Computed values

rev-vdW-DF2 with spin-orbit coupling run on 4-layer stack of InSe in AbbA BccB CaaC AccA stacking, sites lettered from the bottom, anions in capitals (remark: not checked against measurements) finished: share of the conduction band minimum on layer 1 from the bottom = 22 %, share of the conduction band minimum on layer 2 from the bottom = 27 %, share of the conduction band minimum on layer 3 from the bottom = 28 %, share of the conduction band minimum on layer 4 from the bottom = 24 %
rev-vdW-DF2 with spin-orbit coupling run on a 4-layer stack of H-MoTe2 in AbA BaB AcA CaC stacking, sites lettered from the bottom, anions in capitals (remark: not checked against measurements) finished: share of the conduction band minimum on layer 1 from the bottom = 23 %, share of the conduction band minimum on layer 2 from the bottom = 43 %, share of the conduction band minimum on layer 3 from the bottom = 24 %, share of the conduction band minimum on layer 4 from the bottom = 9 %